CuSn(SO4)2 [No. 2] by r2SCAN+U -> field gradient Vzz (Cu) -23.2 ×10²¹ V/m², field gradient's asymmetry (Cu) 0.11, quadrupole coupling size (Cu) 124 MHz, highest NQR line (Cu) 61.9 MHz, field gradient Vzz (Sn) -3.40 ×10²¹ V/m², field gradient's asymmetry (Sn) 0.88
Li2Tl2NiF6 [R-3m] by r2SCAN+U -> mean electron effective mass 0.69 m_e
CaIrO3-type NaZnF3 by r²SCAN -> computed least direct gap 5.23 eV
CuMnFeTe3 [No. 11] by r2SCAN+rVV10 -> plasma frequency 2.37 eV, rms Fermi velocity 3.88 ×10⁵ m/s, resistivity times mean free path 37.1 ×10⁻¹⁶ Ω m², lowest plasma frequency 1.03 eV, highest plasma frequency 3.57 eV, resistivity times mean free path along best axis 18.4 ×10⁻¹⁶ Ω m²
SrAgZnF6 [C2/c] by r²SCAN -> volume 15.3 Å³/atom
AsOF [No. 9] by r2SCAN+rVV10 -> shear modulus 8.8 GPa, Young's modulus 22.6 GPa, Poisson ratio 0.28, density 3.84 g/cm³, hydrostatic bulk modulus 15.5 GPa, universal anisotropy index 4.3
Sc2NiAu [P4/mmm] by r²SCAN -> bulk modulus 116 GPa
Ni2Rh4Cu3 [C2/m] by r²SCAN -> volume 12.5 Å³/atom